DFT results

Zn2SnSiP4 (I-4), Li on Zn's site, site 2c at 0 0.5 0.25 by DD-RSH-CAM => acceptor ionization energy (0/−) 0.04 eV, charge-state transition level (0/−) under the CBM 1.99 eV
Zr6MnGe2(11-20) slab (#189), terminated by Zr over 2 Zr by DFT-r2SCAN => WF 3.52 eV
Ba3S4I2 (C2/c), interstitial H by DD-RSH-CAM => charge-state transition level (+/−) referenced to the VBM 1.75 eV, charge-state transition level (+/−) under the CBM 2.37 eV
ordered Cd0.75Zn0.25S (#215), S(i) defect by r²SCAN with HSE06 band edges => E_ZPL (electron capture, initial charge +1) 1.72 eV, Franck–Condon relaxation energy on electron trapping by the +1 charge state 0.40 eV, average phonon energy for electron capture in charge state +1 37 meV, lower bound on the Huang–Rhys factor S for electron capture in charge state +1 10.8, classical barrier for nonradiative electron capture in the +1 charge state 1.08 eV, PL band maximum ħω_max for radiative capture of a CBM electron in charge state +1 1.32 eV
Y6Zn23P (#225), pair of Y_Zn and Zn_Y antisite defects, charge: 0 by DFT-r2SCAN => energy cost of swapping two nearby atoms 2.80 eV
tetragonal BaMoO4, Ta(Mo) defect by r²SCAN with HSE06 band edges (remark: further charges may be stable) => number of unpaired electrons (q = +1) 0.00, number of unpaired electrons (q = 0) 1, number of unpaired electrons (q = -1) 0.00
skutterudite Co2Ge3S3 (R-3) by DFT-r2SCAN => formation energy relative to the convex hull 0.0 meV atom⁻¹, cohesive energy per atom 4.16 eV/atom, D_calc 5.60 g/cc; vs lab value: CoGe1.5S1.5 (alloy, skutterudite-type, ordered anions, R3): density 5.57 g/cm³ (298 K, X-ray density)
RbPaS3 (Pm-3m), N on S's site by r²SCAN+rVV10 with HSE06 band edges => number of unpaired electrons (q = +2) 1, number of unpaired electrons (q = +1) 0.00, number of unpaired electrons (q = -1) 0.00
Ba6Fe25S27 (#115) by DFT-r2SCAN => distance between the nearest iron and sulfur atoms 2.32 angstrom, distance between the nearest barium and sulfur atoms 3.13 angstrom
Sr3Mg2Cu2As4 (#164), Li(Sr) defect, 2c site (0, 0, 0.27), most favorable growth conditions for this defect by r²SCAN with HSE06 band edges => E_form (EF at midgap) 0.18 eV
CaAl4S7 (Pmn21), interstitial H, in the growth that favours it most by r²SCAN with HSE06 band edges => E_form (EF at midgap) 1.55 eV
CaAcAgTe3 (#11), Er(Ca) defect, at the chemical potential limit most favorable to the defect by r²SCAN+rVV10 with HSE06 band edges => E_form (EF at midgap) -0.11 eV
Mg3Ta2O8 (C2/c), (110) surface, ending in 2 O over Mg, from the bulk band edges by DFT-r2SCAN => ionisation energy 7.50 eV
YCrO4 (I41/amd), (100) surface, ending in O over YCrO2 by DFT-r2SCAN => out-of-plane displacement of outer oxygen atoms (positive away from the slab centre) -0.04 angstrom
CuAu-ordered CuInS2 (P-4m2), In on S's site, in the growth that favours it most by r²SCAN with HSE06 band edges => E_form at the VBM (q = +1) 1.15 eV, E_form at the VBM (q = 0) 2.04 eV, E_form at the VBM (q = -1) 3.29 eV
ordered Mg0.25Hg0.75Te (#215), Te(i) defect, at the chemical potential limit most favorable to the defect by r²SCAN+rVV10 with HSE06 band edges => E_form at the VBM (q = +4) 1.72 eV, E_form at the VBM (q = +3) 1.22 eV, E_form at the VBM (q = +2) 0.90 eV, E_form at the VBM (q = +1) 1.33 eV, E_form at the VBM (q = 0) 1.53 eV
Sr2CuF6 (Cmce), (001) surface, ending in half a plane of F over 2 F and Sr2Cu, from the bulk band edges by DFT-r2SCAN => electron affinity χ 4.55 eV
ordered CuAlTe1.5S0.5 (#5), Mg(Al) defect by r²SCAN+rVV10 with HSE06 band edges => acceptor ionization energy (0/−) 0.06 eV, charge-state transition level (0/−) under the CBM 2.00 eV
Zn2WO4 (#15), H(i) defect by r²SCAN with HSE06 band edges => charge-state transition level (+/−) referenced to the VBM 1.27 eV, charge-state transition level (+/−) under the CBM 0.60 eV
RhSbSe (#198), H(i) defect by DD-RSH-CAM => charge-state transition level (+/0) referenced to the VBM 0.96 eV, donor ionization energy (+/0) 0.05 eV
ordered VSe0.5S1.5 (#12) by r²SCAN+rVV10 => distance between the nearest vanadium and sulfur atoms 2.30 angstrom, distance between the nearest vanadium and selenium atoms 2.49 angstrom
hcp Ni(0001) slab, terminated by Ni over Ni by DFT-r2SCAN => WF 4.94 eV; vs lab value: Ni (Fm-3m): work function 5.01 eV (outgassed surface, photoelectric threshold)
AgTaS3 (#63), W(Ta) defect, at the chemical potential limit most favorable to the defect by r²SCAN with HSE06 band edges => E_form (EF at midgap) 1.40 eV
w-BN (P63mc), P on N's site by r²SCAN with HSE06 band edges => FWHM at 300 K of the luminescence from electron capture by a centre of charge +1 0.52 eV